Task: estimate the LAK on r2SCAN geometries result for a Zn atom (bonded to 4 O; to 5 O without the defect; 2.18 Å from the defect) at an O vacancy (charge +2; the missing O was bonded to 1 In, 1 Ga and 2 Zn; nearest metals Zn at 2.1 Å, Zn at 2.2 Å, Ga at 2.2 Å, In at 2.3 Å and Ga at 2.9 Å) in a-InGaZnO4 cooled at a rate of 3 × 10¹² K/s (remark: such values missed their lab check; a learned potential made the glass).
Answer: ⁶⁷Zn NQCC (C_Q) -21.6 MHz